First-principles data

ωB97M-V//r2SCAN+rVV10 run on a-Ta2O5 (4.7 OH/nm²), reaction O-H* + Hf(NO3)4 → O-Hf(NO3)3* + HNO3, 1.27 nm² cell (remark: not checked against measurements; one patch of a glass that a learned potential made; the slab has a lower form) finished: reaction energy from the separated reactants to the adsorbed products = -1.24 eV, net reaction energy with reactants and products at infinite separation = -0.89 eV, energy cost of desorbing the volatile by-product = 0.35 eV
r2SCAN+rVV10//rev-vdW-DF2 run on Mo(CH3C(O)CHC(CH2)O)(acac)* → Mo(acac)* + CH3C(O)CHC(CH2)O* on the Mo(321) surface, acac: acetylacetonate (remark: this method puts whole depositions too far uphill) finished: reaction energy relative to isolated adsorbed species, without coadsorbate interactions = -0.74 eV
rev-vdW-DF2//r2SCAN+rVV10 run on bare (0001) face of ruthenium, reaction thiophene → C4H4S* (with its ring open), 1.01 nm² cell (remark: not checked against measurements) finished: reaction energy from the separated reactants to the adsorbed products = -3.63 eV
r2SCAN+rVV10//rev-vdW-DF2 run on surface reaction NCHCHN_ads → CHCHN_ads + N_ads on NiAl(110), Al/Ni termination (remark: not checked against measurements) finished: reaction energy relative to isolated adsorbed species, without coadsorbate interactions = 0.30 eV
ωB97M-V//r2SCAN+rVV10 run on a-SiO2 (4.1 OH/nm²), reaction OH* + HexSH → C6H13S* + H2O (HexSH = hexanethiol), 1.45 nm² cell (remark: not checked against measurements; one patch of a glass that a learned potential made; the slab has a lower form) finished: reaction energy from the separated reactants to the adsorbed products = -0.07 eV, net reaction energy with reactants and products at infinite separation = 0.29 eV, reaction energy from the separated reactants to the separated products, with the surface annealed = 0.19 eV, energy cost of desorbing the volatile by-product = 0.36 eV
ωB97M-V//r2SCAN+rVV10 run on amorphous Si3N4, surface groups: 4.3 NH2/nm² + 4.3 NH/nm², reaction N-H* + Si3H8 → N-SiH2(SiH3)* + SiH4, 1.16 nm² cell (remark: not checked against measurements; its edge-sharing tetrahedra may be unusually reactive; one patch of a glass that a learned potential made; other bonds change too; the slab has a lower form) finished: reaction energy from the separated reactants to the adsorbed products = -1.26 eV, net reaction energy with reactants and products at infinite separation = -0.88 eV, energy cost of desorbing the volatile by-product = 0.38 eV
r2SCAN+rVV10//rev-vdW-DF2 run on the reaction Pt(CH2)* → Pt* + CH2* on Pt(111) (remark: this method puts whole depositions too far uphill) finished: reaction energy relative to isolated adsorbed species, without coadsorbate interactions = 0.26 eV
r2SCAN on r2SCAN+rVV10 geometries run on amorphous SiOCN with 11% H (modelled as Si40O40N18C10H14), reaction Si-N + H2 → Si-H + H-N of one molecule with one Si-N bond, mean over 3 typical bonds (remark: the same calculation in r2SCAN+rVV10 missed its lab check on reaction energies; the glass is a bond-switching model; at some sites the attacked bond doesn't fully break) finished: reaction energy relative to the gas-phase molecule and the pristine glass (negative = exothermic) = 1.84 eV